Within r2SCAN, the (010) surface of monoclinic SnGe2Te3 (Cm, monoclinic) (4.3 Å thick) is found to have a CBM depth below vacuum of 4.14 eV.